## Al2Ga2P3Sb [No. 38]
PBEsol results
shear sound speed (polycrystalline): 3.323 km/s
Debye temperature ΘD from the average sound velocity: 390.9 K

## CaMg2Ag3 [P4/mmm]
HSE06 results
remark: without LO-TO splitting
highest phonon wavenumber at q = 0 (without LO–TO splitting): 207 1/cm

## S5SeW2Zr [No. 8], pressure: 3 GPa
HSE06 results
theoretical E_gap: 0.00 eV

## Ni3Si2Y [No. 65]
PBEsol results
room-temperature resistivity: 16.8 μΩ cm

## EuFLiS [No. 129]
r2SCAN results
C44: 41.14 GPa
maximum spin magnetic moment on a single atom: 6.820 μ_B
Hill-averaged Poisson ratio: 0.233
longitudinal wave speed cL in a polycrystal: 4.514 km/s
shear sound speed (polycrystalline): 2.664 km/s
Debye temperature ΘD from the average sound velocity: 341.3 K

## GePd4Si [No. 123]
r2SCAN+SOC results
ΔEf: -0.54 eV/atom

## Br3IO4Y4 [No. 8]
rVV10 results
hole effective mass mh* harmonically averaged over directions: 0.773 m0
Hill-averaged shear modulus GH: 19.37 GPa
polycrystalline Young's modulus (Hill): 50.17 GPa
maximum zone-centre phonon frequency ω_max of the modelled cell: 500.1 1/cm
enthalpy of mixing ΔH_mix from the R-3m end members YOBr and YOI: 0.580 meV atom⁻¹
Hill-averaged Poisson ratio: 0.295

## Mo3S5Te [No. 8]
r2SCAN+D3(BJ) results
average electron effective mass: 0.72 m0

## CoPt2Sn [No. 123]
r2SCAN results
remark: not the ground state
density of states within about 0.2 eV of the Fermi energy: 0.395 states/eV per atom
average electron speed at the Fermi level: 4.815 10⁵ m/s
spin polarization P close to the Fermi level: -22.11 %
maximum spin magnetic moment on a single atom: 1.932 μ_B

## KBaSb [F-43m]
PBEsol results
Hill-averaged shear modulus GH: 9.79 GPa
polycrystalline Young's modulus (Hill): 25.38 GPa
C11: 36.75 GPa
C12: 12.84 GPa
C44: 8.56 GPa
Hill-averaged Poisson ratio: 0.297

## AuO2Sc [No. 166]
r2SCAN results
remark: without LO-TO splitting
highest phonon wavenumber at q = 0 (without LO–TO splitting): 669 1/cm

## Pb2CdS2Se [Cm]
SevenNet-l3i5 (machine-learned potential) results
remark: without LO-TO splitting
highest phonon wavenumber at q = 0 (without LO–TO splitting): 231 1/cm